Formula & System & Functional & Remark & Result \\
\hline
β-Si3N4(0001) terminated with 6.0 Cl/nm² and 6.0 NH/nm² & reaction Cl* + HfCp(NMe2)3 → NMe2* + Hf(C5H5)Cl(NMe2)2 (HfCp(NMe2)3 = (cyclopentadienyl)tris(dimethylamido)hafnium), 1.50 nm² surface unit cell, gas-phase pressure of 10 Pa & transition-state theory on ωB97M-V//r²SCAN+rVV10 & r2SCAN+rVV10 missed its lab check on sticking probabilities & log₁₀ of the net reaction rate per surface site (s⁻¹) at 150 °C, side reactions ignored -30.4; log₁₀ of the net reaction rate per surface site (s⁻¹) at 250 °C, side reactions ignored -25.8; log₁₀ of the net reaction rate per surface site (s⁻¹) at 350 °C, side reactions ignored -22.7; log₁₀ of the net reaction rate per surface site (s⁻¹) at 450 °C, side reactions ignored -20.4 \\
a-Al2O3 surface covered with fluorine at 7.2 atoms/nm² & reaction Ru(EtCp)2 → Ru(EtCp)* + EtCp* (Ru(EtCp)2 = bis(ethylcyclopentadienyl)ruthenium), 1.11 nm² surface unit cell, gas-phase pressure of 10 Pa & transition-state theory on optB88-vdW//r²SCAN+rVV10 & r2SCAN+rVV10 missed its lab check on sticking probabilities; an unconfirmed saddle; crowded by its periodic images; one patch of a glass that a learned potential made; the product can fall back, so it assumes a further step that takes 1 s; the saddle may be that of another motion; the slab has a lower form; with estimated vibrations & log₁₀ of the net reaction rate per surface site (s⁻¹) at 150 °C, side reactions ignored -35.6; log₁₀ of the net reaction rate per surface site (s⁻¹) at 250 °C, side reactions ignored -29.9; log₁₀ of the net reaction rate per surface site (s⁻¹) at 350 °C, side reactions ignored -27.3; log₁₀ of the net reaction rate per surface site (s⁻¹) at 450 °C, side reactions ignored -25.4 \\
methylated amorphous SiO2 (a model of SiOCH), with 2.8 Si-CH3 and 1.4 OH per nm² & reaction O-H* + CCTBA → O-Co2(CO)6(C6H10·H)* (CCTBA = dicobalt hexacarbonyl tert-butylacetylene), 1.45 nm² cell, gas at 10 Pa & transition-state theory on rev-vdW-DF2//r²SCAN+rVV10 & this method missed its lab check on sticking probabilities; a lower path may exist; one patch of a glass that a learned potential made; the product can fall back, so it assumes a further step that takes 1 s; the slab may have a lower form; with estimated vibrations & log₁₀ of the net reaction rate per surface site (s⁻¹) at 150 °C, side reactions ignored -21.5; log₁₀ of the net reaction rate per surface site (s⁻¹) at 250 °C, side reactions ignored -20.5; log₁₀ of the net reaction rate per surface site (s⁻¹) at 350 °C, side reactions ignored -19.8; log₁₀ of the net reaction rate per surface site (s⁻¹) at 450 °C, side reactions ignored -19.3 \\
clean (110) facet of W & reaction Hf(NMe2)4 → Hf(NMe2)3* + NMe2* (Hf(NMe2)4 = tetrakis(dimethylamido)hafnium) at a full inhibitor layer of benzoic acid (bound by PhCOOH → C7H5O2* + ½ H2; 2.0 per nm²), 1.48 nm² surface unit cell, gas-phase pressure of 10 Pa & transition-state theory on r²SCAN+rVV10 & not checked against measurements; the inhibitors move aside, over an unknown barrier; with estimated vibrations & log₁₀ of the net reaction rate per surface site (s⁻¹) at 150 °C, side reactions ignored -23.6; log₁₀ of the net reaction rate per surface site (s⁻¹) at 250 °C, side reactions ignored -20.4; log₁₀ of the net reaction rate per surface site (s⁻¹) at 350 °C, side reactions ignored -18.2 \\
clean (10-10) facet of Ru & reaction MoOCl4 → MoOCl3* + Cl*, 0.92 nm² surface unit cell, gas-phase pressure of 10 Pa & transition-state theory on rev-vdW-DF2//r²SCAN+rVV10 & this method missed its lab check on sticking probabilities; a bond of the adsorbed molecule is much longer than in the gas; its electronic state is in doubt; other bonds change too; r2SCAN+rVV10's magnetism here may be an artefact & log₁₀ of the net reaction rate per surface site (s⁻¹) at 150 °C, side reactions ignored 4.2; log₁₀ of the net reaction rate per surface site (s⁻¹) at 250 °C, side reactions ignored 4.2; log₁₀ of the net reaction rate per surface site (s⁻¹) at 350 °C, side reactions ignored 4.1; log₁₀ of the net reaction rate per surface site (s⁻¹) at 450 °C, side reactions ignored 4.1 \\
clean TiN(100) surface & reaction [C8H17S]* + Ru(EtCp)2 → EtCp* + [C8H17S]Ru(EtCp) (Ru(EtCp)2 = bis(ethylcyclopentadienyl)ruthenium) at a full inhibitor layer of 1-octanethiol (bound by OctSH → C8H17S* + ½ H2; 5.6 per nm²), 1.78 nm² surface unit cell, gas-phase pressure of 10 Pa & transition-state theory on rev-vdW-DF2//r²SCAN+rVV10 & not checked against measurements; from a constrained structure, not a true saddle; its electronic state is in doubt; the final products' energy is unknown; with estimated vibrations & log₁₀ of the net reaction rate per surface site (s⁻¹) at 150 °C, side reactions ignored -155.3; log₁₀ of the net reaction rate per surface site (s⁻¹) at 250 °C, side reactions ignored -125.8; log₁₀ of the net reaction rate per surface site (s⁻¹) at 350 °C, side reactions ignored -105.8 \\
hydroxylated wurtzite ZnO(0001), with 5.6 bridging OH per nm² & reaction C4H9S* → C4H8 + SH* at a full inhibitor layer of butanethiol (bound by BuSH + OH* → C4H9S* + H2O; 5.5 per nm²), 1.44 nm² cell & transition-state theory on optB88-vdW//r²SCAN+rVV10 & r2SCAN+rVV10 missed its lab check on layers' densities and losses; the polar slab has an unscreened field & log₁₀ of the net reaction rate per surface site (s⁻¹) at 150 °C, side reactions ignored -16.9; log₁₀ of the net reaction rate per surface site (s⁻¹) at 250 °C, side reactions ignored -11.0; log₁₀ of the net reaction rate per surface site (s⁻¹) at 350 °C, side reactions ignored -6.9; log₁₀ of the net reaction rate per surface site (s⁻¹) at 450 °C, side reactions ignored -4.0 \\
non-crystalline HfO2 with 6.7 surface OH groups per square nanometer & reaction SiMe2(C2H4CF3)(NMe2) → SiMe2(C2H4CF3)* + NMe2* (SiMe2(C2H4CF3)(NMe2) = (dimethylamino)dimethyl(3,3,3-trifluoropropyl)silane), 1.19 nm² surface unit cell, gas-phase pressure of 10 Pa & transition-state theory on optB88-vdW//r²SCAN+rVV10 & r2SCAN+rVV10 missed its lab check on sticking probabilities; one patch of a glass that a learned potential made; other bonds change too; the product can fall back, so it assumes a further step that takes 1 s; the saddle covers only part of the step; with estimated vibrations & log₁₀ of the net reaction rate per surface site (s⁻¹) at 150 °C, side reactions ignored -9.5; log₁₀ of the net reaction rate per surface site (s⁻¹) at 250 °C, side reactions ignored -10.8; log₁₀ of the net reaction rate per surface site (s⁻¹) at 350 °C, side reactions ignored -11.8; log₁₀ of the net reaction rate per surface site (s⁻¹) at 450 °C, side reactions ignored -12.5 \\
silicon (100)-(2×1) surface in which every dimer carries one NH2 group and one hydrogen atom (NH2 always on the same side of the row) & reaction N-H* + HfCp(NMe2)3 → N-Hf(C5H5)(NMe2)2* + HNMe2 (HfCp(NMe2)3 = (cyclopentadienyl)tris(dimethylamido)hafnium), 1.18 nm² surface unit cell, gas-phase pressure of 10 Pa & transition-state theory on HSE06-D3(BJ)//r²SCAN+rVV10 & r2SCAN+rVV10 missed its lab check on sticking probabilities & log₁₀ of the net reaction rate per surface site (s⁻¹) at 150 °C, side reactions ignored -1.9; log₁₀ of the net reaction rate per surface site (s⁻¹) at 250 °C, side reactions ignored -2.5; log₁₀ of the net reaction rate per surface site (s⁻¹) at 350 °C, side reactions ignored -2.9; log₁₀ of the net reaction rate per surface site (s⁻¹) at 450 °C, side reactions ignored -3.2 \\
wurtzite CoO(0001) with 5.7 bridging OH per nm² (a model of cobalt's native oxide) & reaction Ru(PhEt)(Et-chd) → C16H21Ru* + H* (by C-H scission, and then H2O leaves to the gas, taking the surface's OH with it; Ru(PhEt)(Et-chd) = (1-ethyl-1,4-cyclohexadiene)(ethylbenzene)ruthenium), 1.40 nm² cell, gas at 10 Pa & transition-state theory on rev-vdW-DF2//r²SCAN+rVV10 & this method missed its lab check on sticking probabilities; a lower path may exist; an upper limit; crowded by its periodic images; this method nearly closes the oxide's gap; with estimated vibrations & log₁₀ of the net reaction rate per surface site (s⁻¹) at 150 °C, side reactions ignored -6.5; log₁₀ of the net reaction rate per surface site (s⁻¹) at 250 °C, side reactions ignored -5.4; log₁₀ of the net reaction rate per surface site (s⁻¹) at 350 °C, side reactions ignored -4.7; log₁₀ of the net reaction rate per surface site (s⁻¹) at 450 °C, side reactions ignored -4.1 \\
hydroxylated (-111) surface of monoclinic ZrO2, with 4.5 bridging OH groups per nm² & reaction Ru(acac)3 → Ru(acac)2* + acac* (Ru(acac)3 = tris(acetylacetonato)ruthenium), 1.33 nm² surface unit cell, gas-phase pressure of 10 Pa & transition-state theory on rev-vdW-DF2//r²SCAN+rVV10 & this method missed its lab check on sticking probabilities; a lower, reacted state exists; the product can fall back, so it assumes a further step that takes 1 s; with estimated vibrations & log₁₀ of the net reaction rate per surface site (s⁻¹) at 150 °C, side reactions ignored -5.1; log₁₀ of the net reaction rate per surface site (s⁻¹) at 250 °C, side reactions ignored -5.2; log₁₀ of the net reaction rate per surface site (s⁻¹) at 350 °C, side reactions ignored -6.8; log₁₀ of the net reaction rate per surface site (s⁻¹) at 450 °C, side reactions ignored -8.4 \\
clean (110) facet of Mo & reaction Ta(NtBu)(NMe2)3 → C10H26N4Ta* + H* (by C-H scission; Ta(NtBu)(NMe2)3 = (tert-butylimido)tris(dimethylamido)tantalum) at a full inhibitor layer of aniline (bound by aniline → C6H6N* + ½ H2; 2.6 per nm²), 1.54 nm² surface unit cell, gas-phase pressure of 10 Pa & transition-state theory on r²SCAN+rVV10 & not checked against measurements; an unconfirmed saddle; other bonds change too; with estimated vibrations & log₁₀ of the net reaction rate per surface site (s⁻¹) at 150 °C, side reactions ignored -16.6; log₁₀ of the net reaction rate per surface site (s⁻¹) at 250 °C, side reactions ignored -14.6; log₁₀ of the net reaction rate per surface site (s⁻¹) at 350 °C, side reactions ignored -13.3 \\
amorphous WO3 with an OH density of 4.1 nm⁻², as a model of native W oxide & reaction Mo(PhEt)2 → Mo(PhEt)* + PhEt (Mo(PhEt)2 = bis(ethylbenzene)molybdenum), 1.46 nm² surface unit cell, gas-phase pressure of 10 Pa & transition-state theory on r²SCAN+rVV10 & this method missed its lab check on sticking probabilities; a lower path may exist; an electron probably moves on adsorption; an upper limit; from a constrained structure, not a true saddle; its electronic state is in doubt; one patch of a glass that a learned potential made; the adsorbed molecule is an ion; with estimated vibrations & log₁₀ of the net reaction rate per surface site (s⁻¹) at 150 °C, side reactions ignored -2.2; log₁₀ of the net reaction rate per surface site (s⁻¹) at 250 °C, side reactions ignored 0.3; log₁₀ of the net reaction rate per surface site (s⁻¹) at 350 °C, side reactions ignored 0.8; log₁₀ of the net reaction rate per surface site (s⁻¹) at 450 °C, side reactions ignored 0.3 \\
amorphous Si2N2O with 1.7 NH2, 3.4 OH and 3.4 NH per nm² & reaction N-H* + RuCp2 → N-Ru(C5H5)* + CpH (RuCp2 = bis(cyclopentadienyl)ruthenium), 1.18 nm² cell, gas at 10 Pa & transition-state theory on rev-vdW-DF2//r²SCAN+rVV10 & this method missed its lab check on sticking probabilities; its edge-sharing tetrahedra may be unusually reactive; one patch of a glass that a learned potential made; the product can fall back, so it assumes a further step that takes 1 s; the slab has a lower form; with estimated vibrations & log₁₀ of the net reaction rate per surface site (s⁻¹) at 150 °C, side reactions ignored -25.2; log₁₀ of the net reaction rate per surface site (s⁻¹) at 250 °C, side reactions ignored -19.5; log₁₀ of the net reaction rate per surface site (s⁻¹) at 350 °C, side reactions ignored -15.6; log₁₀ of the net reaction rate per surface site (s⁻¹) at 450 °C, side reactions ignored -12.7 \\
clean (111) facet of Cu & reaction Ru(tmm)(CO)3 → Ru(tmm)(CO)2* + CO* (Ru(tmm)(CO)3 = tricarbonyl(trimethylenemethane)ruthenium) at a full inhibitor layer of aniline (bound by aniline → C6H6N* + ½ H2; 5.4 per nm²), less one molecule per cell,, 1.48 nm² surface unit cell, gas-phase pressure of 10 Pa & transition-state theory on r²SCAN+rVV10 & not checked against measurements; a surface atom is drawn up, over an unknown barrier; from a constrained structure, not a true saddle; the final products' energy is unknown; with estimated vibrations & log₁₀ of the net reaction rate per surface site (s⁻¹) at 150 °C, side reactions ignored -36.3; log₁₀ of the net reaction rate per surface site (s⁻¹) at 250 °C, side reactions ignored -29.6; log₁₀ of the net reaction rate per surface site (s⁻¹) at 350 °C, side reactions ignored -25.0 \\
Si0.5Ge0.5(100), with OH on each dimer's Si and H on its Ge, on alternate sides of the row & reaction O-H* + HfCl4 → O-HfCl3* + HCl at a full inhibitor layer of (dimethylamino)trimethylsilane (bound by SiMe3(NMe2) + H* → SiC3H9* + C2H7N; 3.3 per nm²), less one molecule per cell,, 1.22 nm² cell, gas at 10 Pa & transition-state theory on r²SCAN+rVV10 & not checked against measurements; one random arrangement of the alloy; with estimated vibrations & log₁₀ of the net reaction rate per surface site (s⁻¹) at 150 °C, side reactions ignored 2.6; log₁₀ of the net reaction rate per surface site (s⁻¹) at 250 °C, side reactions ignored 2.0; log₁₀ of the net reaction rate per surface site (s⁻¹) at 350 °C, side reactions ignored 1.6 \\
hydroxylated rutile SnO2(110) (4.7 terminal and 4.7 bridging OH per nm²) & reaction O-H* + RuO4 → O-RuO3(OH)*, 1.29 nm² surface unit cell, gas-phase pressure of 10 Pa & transition-state theory on r²SCAN+rVV10 & this method missed its lab check on sticking probabilities; includes a surface proton's move; sensitive to the slab's thickness; the product can fall back, so it assumes a further step that takes 1 s; the product is barely a minimum & log₁₀ of the net reaction rate per surface site (s⁻¹) at 150 °C, side reactions ignored -19.9; log₁₀ of the net reaction rate per surface site (s⁻¹) at 250 °C, side reactions ignored -18.6; log₁₀ of the net reaction rate per surface site (s⁻¹) at 350 °C, side reactions ignored -17.6; log₁₀ of the net reaction rate per surface site (s⁻¹) at 450 °C, side reactions ignored -17.0 \\
Cu2O(100) with 5.6 bridging OH per nm² (a model of copper's native oxide), carrying the product of O-H* + WF6 → O-WF5* + HF & reaction WF5* + H2 → WHF4* + HF, 1.43 nm² cell, gas at 10 Pa & transition-state theory on r²SCAN+rVV10 & not checked against measurements; the path was followed in a higher electronic state & log₁₀ of the net reaction rate per surface site (s⁻¹) at 150 °C, side reactions ignored -16.0; log₁₀ of the net reaction rate per surface site (s⁻¹) at 250 °C, side reactions ignored -12.5; log₁₀ of the net reaction rate per surface site (s⁻¹) at 350 °C, side reactions ignored -10.1; log₁₀ of the net reaction rate per surface site (s⁻¹) at 450 °C, side reactions ignored -8.4 \\
non-crystalline InGaZnO4 with 6.9 surface OH groups per square nanometer & reaction O-H* + Hf(OtBu)4 → O-Hf(OtBu)3* + tBuOH (Hf(OtBu)4 = tetrakis(tert-butoxo)hafnium), 2.33 nm² surface unit cell, gas-phase pressure of 10 Pa & transition-state theory on HSE06-D3(BJ)//r²SCAN+rVV10 & r2SCAN+rVV10 missed its lab check on sticking probabilities; includes a rearrangement of the surface; one patch of a glass that a learned potential made; the adsorbed molecule has a nearly broken bond; the slab has a lower form & log₁₀ of the net reaction rate per surface site (s⁻¹) at 150 °C, side reactions ignored 4.1; log₁₀ of the net reaction rate per surface site (s⁻¹) at 250 °C, side reactions ignored 4.0; log₁₀ of the net reaction rate per surface site (s⁻¹) at 350 °C, side reactions ignored 4.0; log₁₀ of the net reaction rate per surface site (s⁻¹) at 450 °C, side reactions ignored 4.0 \\
AlN(0001), with NH2 on three in four of the top Al atoms and NH3 on the rest, carrying the product of Mo(MeCp)(CO)2(NO) → Mo(MeCp)(CO)(NO)* + CO & reaction Mo(MeCp)(CO)(NO)* + H2 → Mo(MeCp)(CO)(NO)(H2) (which leaves the surface), 1.00 nm² surface unit cell, gas-phase pressure of 10 Pa & transition-state theory on r²SCAN+rVV10 & not checked against measurements; the polar slab has an unscreened field & log₁₀ of the net reaction rate per surface site (s⁻¹) at 150 °C, side reactions ignored -6.2; log₁₀ of the net reaction rate per surface site (s⁻¹) at 250 °C, side reactions ignored -4.3; log₁₀ of the net reaction rate per surface site (s⁻¹) at 350 °C, side reactions ignored -3.0; log₁₀ of the net reaction rate per surface site (s⁻¹) at 450 °C, side reactions ignored -2.1 \\
amorphous MoO3 with 4.1 OH per nm² (a model of molybdenum's native oxide) & reaction O-H* + Ru(EtCp)2 → O-Ru(EtCp)* + EtCpH (Ru(EtCp)2 = bis(ethylcyclopentadienyl)ruthenium) at a full inhibitor layer of pyridine (bound by pyridine → C5H4N* + H*; 2.0 per nm²), less one molecule per cell,, 1.46 nm² cell, gas at 10 Pa & transition-state theory on optB88-vdW//r²SCAN+rVV10 & not checked against measurements; a structure isn't fully relaxed; from a constrained structure, not a true saddle; one patch of a glass that a learned potential made; with estimated vibrations & log₁₀ of the net reaction rate per surface site (s⁻¹) at 150 °C, side reactions ignored -5.7; log₁₀ of the net reaction rate per surface site (s⁻¹) at 250 °C, side reactions ignored -3.7; log₁₀ of the net reaction rate per surface site (s⁻¹) at 350 °C, side reactions ignored -2.4 \\
clean (111) facet of Pt & reaction C2H3O2* + H2 → AcOH + H* at a full inhibitor layer of acetic acid (bound by AcOH → C2H3O2* + ½ H2; 7.2 per nm²), 1.67 nm² surface unit cell, gas-phase pressure of 10 Pa & transition-state theory on r²SCAN+rVV10 & this method missed its lab check on layers' densities and losses; a bond of the adsorbed molecule is much longer than in the gas & log₁₀ of the net reaction rate per surface site (s⁻¹) at 150 °C, side reactions ignored 1.1; log₁₀ of the net reaction rate per surface site (s⁻¹) at 250 °C, side reactions ignored 1.4; log₁₀ of the net reaction rate per surface site (s⁻¹) at 350 °C, side reactions ignored 1.7; log₁₀ of the net reaction rate per surface site (s⁻¹) at 450 °C, side reactions ignored 1.9 \\
NiSi(010) without adsorbates, in the Pnma convention that takes b as the shortest axis & reaction [C6H5N]H* + Hf(NMe2)4 → [C6H5N]Hf(NMe2)3* + HNMe2 (Hf(NMe2)4 = tetrakis(dimethylamido)hafnium) at a full inhibitor layer of aniline (bound by aniline → C6H6N* + H*; 2.7 per nm²), 1.13 nm² surface unit cell, gas-phase pressure of 10 Pa & transition-state theory on rev-vdW-DF2//r²SCAN+rVV10 & not checked against measurements; an unconfirmed saddle; other bonds change too; the slab has a lower form; with estimated vibrations & log₁₀ of the net reaction rate per surface site (s⁻¹) at 150 °C, side reactions ignored -13.0; log₁₀ of the net reaction rate per surface site (s⁻¹) at 250 °C, side reactions ignored -11.9; log₁₀ of the net reaction rate per surface site (s⁻¹) at 350 °C, side reactions ignored -11.1 \\
Co(0001), with a full layer of H in fcc hollows & reaction Ru(tmm)(CO)3 → Ru(tmm)(CO)2* + CO* (Ru(tmm)(CO)3 = tricarbonyl(trimethylenemethane)ruthenium), 0.84 nm² cell, gas at 10 Pa & transition-state theory on r²SCAN+rVV10 & this method missed its lab check on sticking probabilities; a by-product's leaving isn't counted; a lower path may exist; another reaction may be faster; the product can fall back, so it assumes a further step that takes 1 s & log₁₀ of the net reaction rate per surface site (s⁻¹) at 150 °C, side reactions ignored -19.0; log₁₀ of the net reaction rate per surface site (s⁻¹) at 250 °C, side reactions ignored -16.2; log₁₀ of the net reaction rate per surface site (s⁻¹) at 350 °C, side reactions ignored -15.2; log₁₀ of the net reaction rate per surface site (s⁻¹) at 450 °C, side reactions ignored -14.6 \\